Simulation summary

Task: estimate the PBE result for TaNbC (P2/m) ((001) plane strained biaxially by +1%).
Answer: computed band gap 0.0 eV

Task: estimate the rVV10 result for ordered Sb2Se0.5S0.5 (Pc).
Answer: computed band gap 0.0 eV

Task: estimate the PBEsol result for HfVCSi (R3m).
Answer: net moment 0.1 μB/atom

Q: What does PW91 give for NiAs-type FeS (at the lattice parameters of FeSe)?
A: The density of states within about 0.2 eV of the Fermi level is 1.322 states/eV per atom, the spin polarisation near the Fermi level is -43.21 % and the largest spin moment on one atom is 2.807 μB.
Experiment gives unstrained FeS (NiAs type, P63/mmc) an ordered moment of 4 μB (for Fe).

Task: estimate the PBEsol result for Pb2Ag2CTe (P-6m2).
Answer: density of states within about 0.2 eV of the Fermi level 0.293 states/eV per atom

Task: estimate the r2SCAN result for Ag3Sb (Pmm2).
Answer: density of states within about 0.2 eV of the Fermi level 0.284 states/eV per atom and mean Fermi velocity 8.806 10⁵ m/s

Q: What does SevenNet-0 (machine-learned potential) give for WCr2B3 (Cmcm)?
A: The shear modulus (Hill average) is 88.78 GPa, the Young's modulus (Hill average) is 243.5 GPa and the energy relative to the Amm2 order is -3.543 meV/atom.

Task: estimate the PW91 result for MgSiO3 perovskite (+1.5% strain along [100], no Poisson relaxation).
Answer: computed band gap 5.6 eV
Measurements on unstrained MgSiO3 (enstatite, Pbca) find a band gap of 8.8 eV (300 K, normal-incidence specular reflectance).

Q: What does PBE give for WTi2SnS8 (C2/m)?
A: The volume is 21 Å³/atom.

Task: estimate the r2SCAN result for In4Sb3I3 (P2/m) (under biaxial strain of -2.25% in the (001) plane, other dimensions fixed).
Answer: density of states at the Fermi level 0.272 states/eV per atom

Task: estimate the r2SCAN result for MgTiO3 (Cm).
Answer: lattice constant a 13.12 Å, lattice constant b 2.992 Å, lattice constant c 5.006 Å, density 4.061 g/cm³, mean distance to the nearest neighbour 1.936 Å and β of the conventional cell 90.82 °
Experimentally, MgTiO3 (hexagonal, R-3) has a density of 4 g/cm³ (approximate).

Q: What does HSE06@PBE give for Ag2PbO2 (C2/c)?
A: The computed band gap is 2.5 eV.

Task: estimate the LDA result for ordered CdSe0.375Te0.625 (Pm) (50% unlike-species pairs, Pm ordering).
Answer: energy of formation -0.4 eV/atom

Q: What does PBEsol give for Re2FeCu (Pmm2)?
A: The net moment is 0.4 μB/atom.

Task: estimate the PBE result for a sheet of BiSbTe3.
Answer: electron affinity 4.5 eV

Q: What does PET-MAD-S 1.6 (machine-learned potential) give for TaNb2N3 (R32)?
A: The volume is 11 Å³/atom.